DFT-r2SCAN gives NbPt6Zn (space group Cmmm) a formation enthalpy of -0.6 eV/atom.

DFT-r2SCAN predicts that Ag3Cu3Ga2 (space group Pmmm) has a formation enthalpy of 0.0 eV/atom.

PET-OMat-S (machine-learned potential) gives monoclinic CdSSeZn (space group P2/m) a formation enthalpy of -0.4 eV/atom.

DFT (LDA) predicts that rhombohedral SbSeTeTl (space group R3m) (remark: doubtful: it includes the strain energy of another functional's geometry) has a formation enthalpy of -0.2 eV/atom.

PET-OMAD-S (machine-learned potential) gives monoclinic PtS4Se2Sn2 (space group C2/m) (remark: doubtful: it includes the strain energy of another functional's geometry) a formation enthalpy of -0.4 eV/atom.

optPBE-vdW predicts that monoclinic AlMo (space group C2/m) has a formation enthalpy of -0.1 eV/atom.

vdW-DF-cx gives tetragonal N4NbZr4 (space group I4/m) (remark: doubtful: it includes the strain energy of another functional's geometry) a formation enthalpy of -1.9 eV/atom.

DFT-r2SCAN gives tetragonal Co2HfIn2Ir2Zr (space group P-4m2) a formation enthalpy of -0.6 eV/atom.

DFT-PBEsol gives rhombohedral Cd7S2SeTe4 (space group R3m) a formation enthalpy of -0.3 eV/atom.

DFT (LDA) predicts that tetragonal AlNi4Si3Y2 (space group P-4m2) (remark: doubtful: it includes the strain energy of another functional's geometry) has a formation enthalpy of -0.9 eV/atom.

DFT-r2SCAN predicts that monoclinic In5NPSb3 (space group Cm) has a formation enthalpy of -0.1 eV/atom.

MACE-MPA-0 (machine-learned potential) predicts that orthorhombic CoIr2W (space group Amm2) has a formation enthalpy of -0.3 eV/atom.

DFT-r2SCAN gives NbRh2 (space group I4/mmm) a formation enthalpy of -0.3 eV/atom.

DFT-HSE06 gives tetragonal AuBaCdGe2 (space group I-4m2) (remark: doubtful: it includes the strain energy of another functional's geometry) a formation enthalpy of -0.4 eV/atom.

SevenNet-0 (machine-learned potential) predicts that rhombohedral La2O6PbSn (space group R3) has a formation enthalpy of -2.4 eV/atom.

DFT (LDA) predicts that trigonal Mo3S2Se4 (space group P3m1) (remark: doubtful: it includes the strain energy of another functional's geometry) has a formation enthalpy of -0.8 eV/atom.

SCAN predicts that tetragonal Ge2MnNiSr (space group I-4m2) (remark: doubtful: it includes the strain energy of another functional's geometry) has a formation enthalpy of -0.5 eV/atom.

MACE-MPA-0 (machine-learned potential) gives trigonal Ag2CdLa2Zn (space group P-3m1) a formation enthalpy of -0.3 eV/atom.

MACE-MPA-0 (machine-learned potential) predicts that orthorhombic Ca2Ru2Zn (space group Immm) has a formation enthalpy of -0.1 eV/atom.

DFT (LDA) gives rhombohedral Br6GeSr (space group R-3m) (remark: doubtful: it includes the strain energy of another functional's geometry) a formation enthalpy of -1.3 eV/atom.

PET-OMat-S (machine-learned potential) gives Ni2Pd8Ga (space group C2/m) a formation enthalpy of -0.2 eV/atom.

HSE06+D3(BJ) predicts that hexagonal tantalum disulphide (TaS2) (space group P-6m2) (remark: doubtful: it includes the strain energy of another functional's geometry) has a formation enthalpy of -1.2 eV/atom. Measurements on TaS2 (hexagonal) find a formation enthalpy of -354 kJ/mol (298 K).

DFT (LDA) predicts that trigonal C3NbTa3W2 (space group P3m1) (P3m1 ordered phase, 12% dissimilar pairs) (remark: doubtful: it includes the strain energy of another functional's geometry) has a formation enthalpy of -0.4 eV/atom.

r2SCAN+rVV10 predicts that trigonal S2Se2TiW (space group P3m1) has a formation enthalpy of -1.0 eV/atom.

DFT-PBEsol predicts that orthorhombic Ba2GeMg2Si (space group Pmc21) has a formation enthalpy of -0.5 eV/atom.

DFT-r2SCAN gives Zn2AlBiO6 (space group R3) a formation enthalpy of -1.8 eV/atom.

DFT-HSE06 predicts that tetragonal CaNPb2Sb (space group P4/mmm) (remark: doubtful: it includes the strain energy of another functional's geometry) has a formation enthalpy of -0.1 eV/atom.

SevenNet-l3i5+D3(BJ) (machine-learned potential) gives NaMgAsI6 (space group P312) a formation enthalpy of -1.0 eV/atom.

DFT-PBEsol gives orthorhombic Cu3Ti (space group Pmmn) a formation enthalpy of -0.1 eV/atom.

mBEEF predicts that cubic BIr3Sm (space group Pm-3m) (remark: doubtful: it includes the strain energy of another functional's geometry) has a formation enthalpy of -0.2 eV/atom.

SevenNet-0 (machine-learned potential) predicts that orthorhombic Cu2NbSn4Zr (space group Cmm2) (Cmm2-ordered) has a formation enthalpy of -0.1 eV/atom.

DFT-PBEsol predicts that cubic Ag2AlY (space group Fm-3m) has a formation enthalpy of -0.4 eV/atom.